Simulation summary

| formula | space group | method | result |
|---|---|---|---|
| tetragonal TcHg23Mg8Se32 | P-42m, #111 | r²SCAN+rVV10 | enthalpy of formation -0.49 eV/atom |
| monoclinic ZrCeSr2O6 | P21/c, #14 | r²SCAN | net spin moment 0.00 μ_B/atom |
| monoclinic Sn9As6OSe2 | Cm, #8 | r²SCAN | cell volume per atom 25.2 Å³ per atom |
| monoclinic Ge2TeSe | P21/m, #11 | HSE06 | computed band gap Eg 0.45 eV |
| Ta3Ru | Immm | r²SCAN | enthalpy of formation -0.28 eV/atom |
| Li4CaGd4Mg3Si4O16F8 | P1 | HSE06 | computed minimum vertical gap between the valence and conduction bands 5.92 eV |
| triclinic AlInCu2Se3S(010) slab | P1, #1 | r²SCAN | surface formation energy 0.45 J m⁻² |
| orthorhombic W2Lu2O9 | Cmc21, #36 | r²SCAN | cell volume per atom 12.7 Å³ per atom |